At the HSE06 level, polar orthorhombic (Pca21) Hf0.5Zr0.5O2 with S on 6.25% of the anion sites (stress-free, one quasi-random Hf16Zr16O60S4 cell) (remark: not checked against measurements) shows a Hill bulk modulus of 199 GPa and a Hill shear modulus of 92 GPa.

At the a collision-limit estimate on CCSD(T)//PBE0-D3(BJ) level, the gas-phase reaction HfCl3(OPh) → HfCl3 + OPh (remark: not checked against measurements) shows a log10 of an upper bound on the high-pressure rate constant in s⁻¹ (200 °C) of -31.3, a log10 of an upper bound on the high-pressure rate constant in s⁻¹ (300 °C) of -22.6 and a log10 of an upper bound on the high-pressure rate constant in s⁻¹ (400 °C) of -16.5.

At the one-shot HSE06 on r2SCAN+rVV10 orbitals and geometries level, a substrate-free ultrathin film of anatase-type TiO2 (parent space group I41/amd, (001) orientation, 4 cation layers) (uncovered surfaces) (remark: not checked against measurements; one-shot gaps come out too wide in this compound; the k-mesh can miss a band edge) shows an electron affinity (from the bulk band edge, mean of both faces) of 3.88 eV.

At the DD-r2SCAN level, Si on N's site in beta-Si3N4 (P63/m) (on the N site with 3 Si neighbours at a mean 1.73 Å, net spin 1 μB at charge 0 and 0 μB at charge -1, in a metastable form at charge -1) (remark: one charge is never the lowest (negative U)) shows a mass-weighted displacement ΔQ between the charge states (0/-1) of 0.93 amu^½ Å and a largest displacement of an atom between the charge states (0/-1) of 0.13 Å.

According to r2SCAN molecular dynamics, the recoil ejection of SiF2 from the surface of H-terminated Si(100)-(2×1) (one H per dimer atom) after addition of 1.7 HF per nm² (SiF2 with 2 Si-Si bonds to the surface given a translational kick straight out along the normal, its Si starting 1.38 Å under the highest atom, in a 1.18 nm² cell at 0 K) (remark: this method missed its lab check on differences between elements' cohesive energies; the threshold for a recoil of one of its atoms alone could be quite different) has a threshold recoil energy of 5.71 eV and a ratio of the threshold recoil energy to the frozen-atom removal energy of 1.56.

At the binary-encounter-Bethe (BEB) theory on Hartree-Fock orbitals with an ωB97M-V threshold level, gaseous ZrCl2Br (name: bromodichlorozirconium) (remark: not checked against measurements; Hartree-Fock's electronic state may differ from DFT's) shows an electron-impact ionization rate coefficient (Maxwellian electrons, kT = 2 eV) of 4.1e-16 m³/s, an electron-impact ionization rate coefficient (Maxwellian electrons, kT = 3 eV) of 3.2e-15 m³/s, an electron-impact ionization rate coefficient (Maxwellian electrons, kT = 5 eV) of 2.1e-14 m³/s and an electron-impact ionization rate coefficient (Maxwellian electrons, kT = 10 eV) of 1e-13 m³/s.

According to ωB97M-V//r2SCAN+rVV10, Pt(MeCp)Me3 adsorbed on hydroxylated α-Al2O3(0001), with 15.3 bridging OH per nm² (molecular adsorption, coverage 0.73 nm⁻²) (remark: not checked against measurements) has an adsorption energy (negative if bound) of -0.84 eV.

According to RPBE + transition-state theory with a kT/h prefactor, a Si dangling bond (three C back-bonds) near the nitrided SiO2/4H-SiC(0001) and (000-1) interfaces (0.7 Å into the 4H-SiC from interface 1, the Si face, (0001), of 4H-SiC against nitrided SiO2, total charge 0, reaction: Si-H → bare Si + H on a nearby anion) (remark: one path at one site in one model; the same calculation in HSE06 missed its lab check) has a log10 of the zero-point-corrected forward rate per second (at 125 °C) of -32.9, a log10 of the zero-point-corrected forward rate per second (at 400 °C) of -14.0, a log10 of the zero-point-corrected reverse rate per second (at 125 °C) of 10.3 and a log10 of the zero-point-corrected reverse rate per second (at 400 °C) of 11.6.